DFT results

* cation-terminated In0.5Ga0.5As(001)/Al2O3 heterostructure, Al atom (bonded to 5 O at 1.87 to 1.97 Å; 4.5 Å into the amorphous Al2O3 from the interface) in a stack: DFT-HSE06 (remark: one small model of the interface; the alloy is an ordered stand-in) intrinsic-atomic-orbital (IAO) charge of Al (ground state) 1.33 e
* Al2O3 on Ga-terminated GaSb(001), Al atom (bonded to 6 O at 1.74 to 2.10 Å; 5.6 Å into the amorphous Al2O3 from the interface) in a stack: DFT-HSE06 (remark: one small model of the interface) intrinsic-atomic-orbital (IAO) charge of Al (ground state) 1.28 e